Cl substituting for Si at the coincidence interface of tetragonal MoSi2(110) with N-terminated TiN(111), one solute atom per 0.71 nm², matched at 4:9 surface cells, rotated by 0.1°, TiN strained by 0.9% and 0.6% by r²SCAN (remark: not checked against measurements; an idealized interface, with no sites tried inside the TiN; the fracture surfaces are metastable) -> ΔE<sub>FS</sub> of a substitutional solute, bulk MoSi<sub>2</sub> site to MoSi<sub>2</sub> fracture surface (negative if bound) -6.37 eV